Calculated properties

formula	symmetry	theory	energy separation between the two highest valence bands [eV]
RuPS	P21	DFT-r2SCAN	0.00